Simulation summary

Task: estimate the r²SCAN result for MoCo2Zn [Fm-3m].
Answer: average volume of molybdenum atoms by Bader partitioning 14.1 Å³, average volume of cobalt atoms by Bader partitioning 12.0 Å³ and average volume of zinc atoms by Bader partitioning 11.2 Å³

Task: estimate the r2SCAN+rVV10 result for K8Sb2Se [Immm].
Answer: per-atom electron population of the occupied K(3p) states 6.0, DOS-weighted average of E − E_VBM over occupied K 3p states -14.89 eV, per-atom electron population of the occupied Sb(5s) states 1.8, DOS-weighted average of E − E_VBM over occupied Sb 5s states -7.29 eV, per-atom electron population of the occupied Sb(5p) states 4.8 and DOS-weighted average of E − E_VBM over occupied Sb 5p states -0.41 eV

Q: What does r²SCAN give for KNa4Cu3Cl12 [Im-3]?
A: The Cu atomic magnetic moment μ(Cu) is 0.40 μ_B and the Cl atomic magnetic moment μ(Cl) is 0.05 μ_B.

Q: What does r2SCAN+rVV10 give for C15H14BrNO [P-1]?
A: The electron DOS effective mass is 5.8 m₀, the 300 K effective density of conduction-band states NC is 3.5e+20 cm^-3, the E_CB2 − E_CB1 is 0.11 eV, the valence-band hole effective mass is 6.1 m₀, the hole density-of-states effective mass is 5.1 m₀ and the Nv at 300 K is 2.9e+20 cm^-3.